Ti7In2SnB6N2 (space group P3m1) by r²SCAN => modulus of rigidity 131 GPa, Young's modulus of elasticity 313 GPa